Calculations on LiAlS2 (P-4m2) with DD-RSH-CAM yield a calculated Eg of 5.3 eV. Calculations on Mg2TiO3 (P-1) with HSE06 hybrid DFT yield a calculated Eg of 1.7 eV. With DD-r²SCANH with spin-orbit coupling, we obtain for SbTeBr (Pnma) a calculated Eg of 1.4 eV. With r2SCAN meta-GGA, we obtain for FeAl2TiN4 (P3m1) a calculated Eg of 0.0 eV. With DD-r²SCANH with spin-orbit coupling, we obtain for NaSbP2S6 (P21) a calculated Eg of 3.4 eV. With HSE06 hybrid DFT, we obtain for Li3Mg2CdBi3 (Imm2) (remark: without spin-orbit coupling) a calculated Eg of 0.6 eV. Calculations on 2H-CuAlO2 (P63/mmc) with DD-RSH-CAM with spin-orbit coupling yield a calculated Eg of 4.3 eV. Calculations on Pd5Au2O8 (C222) with r2SCAN meta-GGA yield a calculated Eg of 0.0 eV. With r2SCAN meta-GGA, we obtain for Sr5Ru2O9 (I4/mmm) a calculated Eg of 0.0 eV. Calculations on LaGd4Y3O8Te2F4 (P4mm) with HSE06 hybrid DFT yield a calculated Eg of 2.0 eV. With HSE06 hybrid DFT, we obtain for MgRuAlB6 (Pbam) a calculated Eg of 0.0 eV. With HSE06 hybrid DFT, we obtain for Sr4Ca2Cd3Sb6 (Pm) a calculated Eg of 0.4 eV. Calculations on Sn4Si2Se3S5 (P1) with G0W0 with spin-orbit coupling yield a calculated Eg of 2.5 eV. Calculations on PbSb2Te4 (R-3m) with HSE06 hybrid DFT yield a calculated Eg of 0.6 eV. With r²SCAN+U, we obtain for Lu3BiTi4O14 (R-3m) a calculated Eg of 3.4 eV. With HSE06 hybrid DFT, we obtain for Cd2Ge2AsP3 (Pc) a calculated Eg of 1.5 eV.